DFT results

DFT (PBEsol) gives Ca2AsCl [P3m1] (-1.5% biaxial strain in the (0001) plane) an E(ε) − E(0) of 3.018 meV per atom and a ⟨σ∥⟩ (tension positive) of -1.049 GPa.

PET-MAD-S 1.6 (machine-learned potential) gives orthorhombic In2ScYN4 [Pmmm] ([001] axis strained uniaxially by +2%) an E(ε) − E(0) of 4.903 meV per atom and a uniaxial tensile stress (negative in compression) of 6.047 GPa.

DFT (PBE) gives MgS2 [R-3m] (+3% shear strain between [0001] and [1-100]) an E(ε) − E(0) of 1.422 meV per atom and a tangential stress of 0.706 GPa.

DFT (PBE) predicts that high quartz (SiO2) (+3% (10-10) biaxial strain, out-of-plane dimension fixed) has an E(ε) − E(0) of 22.75 meV per atom and a ⟨σ∥⟩ (tension positive) of 8.266 GPa.